First-principles data

Within r²SCAN, the monoclinic Ba2NdBiO6 (11-1) surface (space group C2/m) (terminated by O over NdBiO2, from the bulk band edges) (remark: 4f levels left out) is found to have an electron affinity of 2.79 eV. Within r²SCAN, the zircon-type TmPO4 (101) surface (terminated by Tm over 2 O, from the bulk band edges) (remark: 4f levels left out) is found to have an electron affinity of -1.28 eV. the orthorhombic BaTeS3 (011) surface (space group Pnma) (terminated by S over Ba, from the bulk band edges) was studied in r2SCAN+rVV10, where its electron affinity equals 2.85 eV. the monoclinic K2MoO3S (100) surface (space group C2/m) (terminated by K over O, from the bulk band edges) was studied in HSE06, where its electron affinity equals 0.68 eV.